r²SCAN+rVV10//rev-vdW-DF2 run on the reaction Ir(EtCp)(chd)* → Ir(cyclo[CH2CHCHCHCHCH])(EtCp)* + H* on Ir(111) precovered with 5.0 O per nm², 1.61 nm² cell, chd: 1,3-cyclohexadiene (remark: the same calculation in rev-vdW-DF2 missed its lab check on clean surfaces' barriers; an adsorbed state may be short-lived) finished: activation barrier from the adsorbed reactant = 0.45 eV
rev-vdW-DF2 run on RuCl* → Ru* + Cl* on the Al,Ru-terminated (110) face of RuAl (remark: this method missed its lab check) finished: activation barrier from the adsorbed reactant = 0.54 eV